r²SCAN predicts that MgCd2ZnSe4 (space group P-42m) has a min. optical phonon freq. at Γ (imag. as negative) of 44.26 1/cm.
r²SCAN predicts that ScSi2 (space group P6/mmm, #191) (in the YSi2 lattice) has a min. optical phonon freq. at Γ (imag. as negative) of 40.48 1/cm.
r²SCAN gives In2AgLiS4 (space group I-4, #82) a min. optical phonon freq. at Γ (imag. as negative) of 52.21 1/cm, an average electronic part of the relative permittivity of 5.411 and a polarization-averaged long-wavelength refractive index of 2.326.
LDA gives N2O (space group Pnma, #62) (under 4 GPa pressure) a min. optical phonon freq. at Γ (imag. as negative) of 56.36 1/cm.